Calculated properties

We ran PBEsol on CdZnPbO<sub>4</sub> in No. 10 (lattice parameters set to CdZnSnO<sub>4</sub> values) (remark: doubtful: the gap is so narrow that the bands may be crossed or inverted) and found that its theoretical band gap is 0.04 eV.
When AgScInAl in Pmmm (+1.5% uniaxial strain along [010], other dimensions held) is calculated with rSCAN, the density of states within about 0.2 eV of the Fermi level is 0.509 states/eV per atom and the mean Fermi velocity is 6.383 10⁵ m/s.
When ordered Fe<sub>2</sub>CoSi<sub>0.25</sub>Ge<sub>0.75</sub> in No. 215 is calculated with r2SCAN, the energy of formation is -0.15 eV/atom.
We ran MACE-MPA-0 (machine-learned potential) on KYbBr<sub>3</sub> in No. 221 ((111) biaxial strain, ε = +1.5%) and found that its energy relative to the unstrained cell is 1.670 meV/atom and its mean in-plane stress, positive in tension is 0.479 GPa.